Computed values

With HSE06 ΔSCF on r2SCAN+rVV10 geometries, we obtain for a C atom (in C8H25HfN4; bonded to 3 H and N; C-N 1.46 Å; one of 2 alike) of reacted Hf(NMe2)4 (turned into C8H25HfN4 (with H from the slab, on O)) on OH/H-terminated Si0.5Ge0.5(100) (OH on Si and H on Ge of each dimer, alternating sides along the row) (at a coverage of 0.82/nm²) (remark: its lab check passed, but had no case like this; one random arrangement of the alloy; other products may be lower) a C 1s binding energy (referenced to the vacuum level of the adsorbate-free surface, calibrated to one measured line) of 289.61 eV.